Formula & Symmetry & Case & Theory & Remark & Result & lab value \\
\hline
Ga6WTi (010) surface & C2/m & 5.7 Å thick layer & r2SCAN & - & E_vac − E_F 4.44 eV & - \\
brookite TiO2 (010) surface & - & 13.9 Å thick layer & PBEsol & - & electron affinity χ 5.58 eV & TiO2 (phase not stated): electron affinity 4.2 eV (approximate, solar cell photoanode) \\
ZrSiC2 & R3m & neutral vacant Si site, supercell size: 28 atoms & PBEsol & doubtful: the moment doesn't fit the electron count, so bands are partly filled on this k-mesh & total magnetic moment per cell 2.164 μB; largest local spin magnetic moment μ_spin 0.125 μB & - \\
In2GaAl2P5 & R3m & (11-20) surface, 4.0 Å film & HSE06+D3(BJ) & - & calculated minimum direct band gap 2.948 eV & - \\
half-Heusler SnAuSc & F-43m & Sb dopant on a Sn site, 1/8 substitution & r2SCAN & doubtful: it includes the strain energy of another functional's geometry & substitution energy 0.40 eV & - \\
Al2Ti (001) surface & I41/amd & 6.0 Å thick layer & r2SCAN & - & E_vac − E_F 4.35 eV & - \\
CaSrPBr (110) surface & P4/mmm & 9.2 Å thick layer & PBEsol & - & calculated VBM–CBM gap 0.54 eV & - \\
Ga3AlB2P6 & Pm & neutral P on the Ga site (site 2 of 3), 24-atom cell, μ_i = μ_i(pure element) & MACE-MPA-0 (machine-learned potential) & - & E_f 1.27 eV & - \\
MnPtSe4 & - & sheet & PBE & - & enthalpy of formation -0.41 eV atom⁻¹ & - \\
NbSi3C4 & P3m1 & - & PBEsol & without LO-TO splitting & ω_max(Γ) 834 1/cm & - \\
Rb2N2O3Se3 & Pm & - & PBEsol & - & nearest-neighbor distance averaged over Se atoms 2.053 Å & - \\
L21 Co2FeGe (110) surface & - & 4.0 Å thick layer & PBE & - & DOS near E_F (about ±0.2 eV) 0.887 states/eV per atom; spin polarisation in the vicinity of the Fermi level -44.60 %; largest local spin magnetic moment μ_spin 2.969 μB & - \\
PdAs2 & I4/mmm & - & LDA (VWN) & - & DOS near E_F (about ±0.2 eV) 0.411 states/eV per atom; mean Fermi speed 7.892 10⁵ m/s & - \\
Al4GaAs3Sb2 & Cm & - & PBEsol & - & calculated largest E_g near the Fermi energy 0.793 eV; calculated energy gap between occupied and unoccupied states 0.793 eV & - \\
GaIn2AlAs4 & P-42m & Fe dopant on an In site, 1/8 substitution & PBEsol & doubtful: the moment doesn't fit the electron count, so bands are partly filled on this k-mesh & calculated energy gap between occupied and unoccupied states 0.000 eV & - \\
VHfO4 & P21/c & - & PBEsol & - & ρ 7.369 g/cm³; average nearest-neighbour interatomic distance 1.936 Å; lattice constant a 5.527 Å; unit-cell parameter b 4.702 Å; unit-cell edge length c 5.545 Å; β angle of the conventional unit cell 113.4 ° & - \\